Computed values

Formula, Case, Method, Remark, log10 of the uptake rate ratio of W(110) to Si3N4 at 150 °C, log10 of the uptake rate ratio of W(110) to Si3N4 at 250 °C, log10 of the uptake rate ratio of W(110) to Si3N4 at 350 °C
uncovered W(110) vs. NH2/NH-terminated amorphous Si3N4 (4.3 and 4.3 per nm² respectively), "initial uptake of Hf(NO3)4 after the inhibitor (dimethylamino)trimethylsilane (100 Pa; a layer with a one-molecule gap in each cell wherever it stays), precursor pressure of 10 Pa", transition-state theory on r2SCAN+rVV10 (no better than guessing on published processes), "this method missed its lab check on sticking probabilities; first steps on ideal surfaces, not a film's selectivity; one patch of a glass that a learned potential made; the slab has a lower form; this approach missed its lab check on selectivity; uptake on Si3N4 may be too high; uptake on W(110) may be too high", 0.0, 0.7, 1.7